Computed values

crystal & symmetry & system & method & result \\
\hline
wolframite InTaO4 & P2/c & -3% uniaxial strain along [100], other dimensions held & HSE06@PBE & calculated band gap E$_g$ 5.66 eV \\
triclinic Cu1 Lu3 O6 & P$\bar{1}$ & uniaxial strain ∥ [010]: +1.5% & WC & calculated E$_g$^dir 0.693 eV \\
cubic Cs6 Nb1 Se8 Ta1 & P$\bar{4}$3m & cell parameters taken from Cs$_6$TaNbPo$_8$ & HLE17 & CBM effective mass 1.85 m_e \\
monoclinic Ag4 Ge2 S4 Se1 Te1 & Cm & +1% isotropic strain within the (001) plane & PET-MAD-S 1.6 (machine-learned potential) & E$_{strain}$ 1.059 meV atom⁻¹; average of the two in-plane principal stresses (tension taken as positive) 0.726 GPa \\